First-principles data

According to r²SCAN, substitutional Tl on the Pb site (Tl_Pb) (site 1 of 4) in Sn2Pb4S3Se3 (space group Cm, No. 8) (x_Tl = 25%) has a lattice parameter a of 22.36 Å, a b of 4.204 Å, a cell length c of 7.472 Å, a mean dopant–neighbour distance over the 6 closest atoms of 3.172 Å and a relative variation of the volume per atom of -1.217 %.